crystal & symmetry & system & theory & result \\
\hline
Li$_6$O$_2$Te & Fmmm & nonmagnetic calculation & DFT-HSE06 & calculated E$_g$ 2.85 eV \\
V$_2$GeAs$_3$ & Cm & - & DFT-r2SCAN & V/N 16.2 Å³ per atom \\
Fe$_2$VAl & P4/mmm & - & DFT-r2SCAN & ΔH$_f$ -0.25 eV atom⁻¹ \\
CsNa$_2$Lu$_7$O$_{12}$ & C2/m & - & DFT-r2SCAN & area-weighted mean surface energy from the Wulff construction 0.45 J m⁻²; fractional area of the dominant set of symmetry-equivalent faces on the Wulff polyhedron 67 %; Wulff shape flatness 4.43; crystal elongation from the Wulff construction 1.01; sphericity of the Wulff shape 0.62; E$_f$ of a 5 nm nanoparticle -3.245 eV atom⁻¹ \\
V2WO8 & P-3m1 & - & DD-RSH-CAM with spin-orbit coupling & calculated DD-RSH-CAM direct–fundamental gap difference E$_g$,dir − E$_g$ 0.05 eV \\
Zn2VReO8 & C2 & - & G0W0@r2SCAN & minimum direct G0W0 band gap (r2SCAN starting point) 5.32 eV; energy of the minimum direct gap above E$_g$ in r²SCAN-based G₀W₀ 0.09 eV \\
BaLa$_{27}$As$_{26}$ & Pm-3m & (110) slab & r2SCAN+rVV10 & surface energy per unit area 0.82 J m⁻² \\
CsRbMg$_2$P$_2$ & P4/nmm & - & DFT-r2SCAN & total magnetic moment per atom 0.00 μ_B/atom \\
Zn8TeSe4S3 & P3m1 & - & the study of doping limits (r2SCAN, against HSE06's band edges) & p-type pinning energy relative to the VBM -1.09 eV; upper limit of the Fermi level under n-type doping, measured down from the CBM 0.09 eV \\
Gd$_2$Th$_2$UO$_{10}$ & R-3m & - & DFT-r2SCAN & modulus of rigidity (G) 84 GPa; modulus of elasticity in tension 218 GPa \\
Mg$_3$N$_2$ & R-3 & - & DFT-r2SCAN & V/N 13.6 Å³ per atom \\
Hf$_3$InB$_5$ & P-6m2 & - & DFT-PBEsol & modulus of rigidity (G) 101 GPa; modulus of elasticity in tension 258 GPa \\